First-principles data

Formula & Case & Theory & Remark & Energy of reactive adsorption from the gas phase, negative for exothermic adsorption [eV] \\
\hline
HfCl$_4$ on the bare p(2×2)-reconstructed Si(100) surface with buckled dimers & coverage 0.85 per nm², reacted: split into HfCl2 (on Si) and 2 × Cl (on Si), 2 Hf-Cl bonds opened & RPBE-D3//r2SCAN+rVV10 & the same calculation in r2SCAN+rVV10 missed its lab check; other products may be lower & -2.01 \\
CH3 adsorbed on α-cristobalite SiO2(101) with 2.4 OSiMe3 and 2.4 OH per nm² & coverage 0.61 per nm², reacted: CH4 (with H from the surface, unbound) & ωB97M-V//r2SCAN+rVV10 & not checked against measurements; one of several forms of this termination; other products may be lower & -0.42 \\